Calculated properties

When trigonal BCu2LaS4 (10-11) in P3121, no. 152 is calculated with DFT-r2SCAN, the surface energy is 0.6 J/m2.
When hexagonal ClHfK2Te2 in P63/mmc, no. 194 is calculated with r2SCAN+rVV10, the shear modulus is 19 GPa and the Young's modulus is 49 GPa.